{"formula": "Cs2AgBr", "sg": "R3m", "case": "using the Cs2AgCl cell parameters", "xc": "TASK", "calculated smallest direct gap [eV]": 3.366}